## Ti3RuCu2 [P4/mmm], neutral Ru vacancy, 24-atom cell, from the pure elements
r2SCAN results
E_f: 2.95 eV

## NiIrScY [F-43m], neutral Ni antisite on the Ir site (Ni_Ir), 32-atom cell, chemical potentials of the pure elements
HSE06 results
remark: doubtful: it includes the strain energy of another functional's geometry
E_f: 1.47 eV

## ScYN2 [C2], neutral Y antisite on the Sc site (Y_Sc) (site 1 of 3), 36-atom cell, chemical potentials of the pure elements
r2SCAN+D3(BJ)-ATM results
E_f: 0.48 eV

## CZTS [P-42m], neutral Cu vacancy (V_Cu), 32-atom cell, chemical potentials of the pure elements
mBEEF results
remark: doubtful: it includes the strain energy of another functional's geometry
E_f: 0.69 eV

## MoN [P63/mmc], neutral Mo vacancy (site 2 of 2), 32-atom cell, N-rich
MS2 results
remark: doubtful: it includes the strain energy of another functional's geometry
E_f: -0.67 eV

## CoTiSi [P4/nmm], neutral Co vacancy (V_Co), 24-atom cell, chemical potentials of the pure elements
MACE-MPA-0 (machine-learned potential) results
E_f: 2.02 eV

## ZrHf3Sb2As2 [P3m1], neutral Hf antisite on the Zr site (Hf_Zr), 32-atom cell, chemical potentials of the pure elements
HSE06 results
remark: doubtful: it includes the strain energy of another functional's geometry
E_f: 0.45 eV

## Cs2Sb [Pnma], neutral Sb vacancy (11-fold site), 48-atom cell, Cs-rich
r2SCAN results
E_f: 0.35 eV